First-principles data

Nb2WS4Se2 (space group Cm), sheet, 1 layer | rVV10 | cleavage energy 0.5 J/m²
GeTe (space group P3m1), sheet, 1 layer | r2SCAN (remark: doubtful) | electron affinity 3.5 eV [expt.: GeTe (R3m): electron affinity 4.2 eV (2e+20 carriers per cm³, from Al-Al2O3-GeTe junction, tunnelling)]
trigonal Bi2Sr3 (space group P-3m1, no. 164) | HSE06 | calculated smallest direct gap 0.636 eV
monoclinic Pd3SrSi (space group C2/m, no. 12), substitutional Pt impurity at the Pd site (Pt_Pd) (12-fold site), substituted fraction x = 1/18 | r²SCAN+SOC | density of states within about 0.4 eV of the Fermi level 0.376 states/eV per atom